First-principles data

According to r²SCAN, cryolite-type Na3LuF6 in P21/c has a volume per atom of 14 A^3/atom. According to r2SCANh, Zn<sub>2</sub>Al<sub>3</sub>As<sub>3</sub>Te<sub>2</sub> in Imm2, orthorhombic has a calculated minimum direct band gap of 2.18 eV, a ρ of 4.61 g/cm3 and an E<sub>compound</sub> − E<sub>competing</sub> phases of 34 meV atom⁻¹. At the PBE level, Li2MgMnF6 in Pc shows a formation enthalpy of -2.9 eV atom⁻¹. At the PBE level, CsH<sub>4</sub>IF<sub>4</sub> in I-4, tetragonal shows a net magnetic moment μ of 0.0 Bohr magnetons per atom. According to r2SCANh, CaFeO<sub>3</sub> in P2<sub>1</sub>/m, monoclinic has a r2SCANh band gap of 1.06 eV and an offset of the lowest direct bandgap above the fundamental bandgap with the r2SCANh hybrid functional of 0.41 eV. According to r²SCAN, KThF<sub>5</sub> in P2<sub>1</sub>2<sub>1</sub>2<sub>1</sub>, orthorhombic has a formation enthalpy of -4.0 eV atom⁻¹. At the r²SCAN level, LiNiFeF6 in P42nm shows a ρ of 4.03 g/cm3, an E<sub>compound</sub> − E<sub>competing</sub> phases of -13 meV atom⁻¹ and an E<sub>coh</sub> of 4.43 eV atom⁻¹. According to r2SCAN+rVV10, CmSbBr<sub>6</sub> in R3, rhombohedral has a formation enthalpy of -1.3 eV atom⁻¹. According to HSEsol, Na<sub>3</sub>As in Fm-3m, cubic has a net magnetic moment μ of 0.0 Bohr magnetons per atom. According to r²SCAN, Cr<sub>5</sub>Se<sub>5</sub>S<sub>2</sub>Cl in Cm, monoclinic has a volume per atom of 20 A^3/atom. According to r²SCAN, NaCa<sub>9</sub> in P4/mmm, tetragonal has a net magnetic moment μ of 0.0 Bohr magnetons per atom. According to r2SCAN+rVV10, Zn2MnGa2N5 in P1 has a formation enthalpy of -0.4 eV atom⁻¹. According to r²SCAN, Ca<sub>5</sub>Pt<sub>2</sub>Bi in I4/mcm, tetragonal has a ρ of 5.89 g/cm3, an E<sub>coh</sub> of 3.93 eV atom⁻¹ and a total DOS at the Fermi energy of 0.63 per eV per atom. According to r2SCAN+U fit to orders, Fe2GaMoO6 in R3 (transition: Curie) has a mean-field T<sub>C</sub> from exchange constants fitted to the energies of magnetic configurations of 813 K, a θ<sub>CW</sub> (fit to energies of magnetic configurations) of -689 K, a magnon bandwidth W from a fit to the energies of magnetic configurations of 199 meV and a spin wave stiffness coefficient from exchange constants fitted to spin configurations of 278 meV Å². According to r²SCAN, MoAl9 in P63/m has a formation enthalpy of 0.1 eV atom⁻¹. At the PBE level, CaClF in Pnma, orthorhombic shows a net magnetic moment μ of 0.0 Bohr magnetons per atom.